Simulation summary

the reaction AlHF* → AlH* + F* on Ru(0001) | rev-vdW-DF2 (remark: this method puts whole depositions too far uphill) | energy of reaction with all species adsorbed separately: 1.75 eV
pristine (100) surface of TiN, reaction [C5H4N]* + RuCp2 → C5H5* + [C5H4N]Ru(C5H5)* (RuCp2 = bis(cyclopentadienyl)ruthenium) at a full inhibitor layer of pyridine (bound by pyridine → C5H4N* + ½ H2; 4.5 per nm²), less one molecule per cell,, surface cell area 1.78 nm² | rev-vdW-DF2//r2SCAN+rVV10 (remark: not checked against measurements; a structure isn't fully relaxed; from a constrained structure, not a true saddle) | TS energy relative to separated reactants: 6.18 eV | transition-state energy relative to the adsorbed state: 6.68 eV